First-principles data

We ran HSE06 on a Ni-on-B substitution in BN [F-43m, #216] (in its lowest form at each charge) (remark: it may have changed its form; not checked against measurements) and found that its change in formation energy at +1% strain under uniaxial stress along [110] in the most favourable orientation (charge -1, Fermi level at the valence band top) is -293 meV.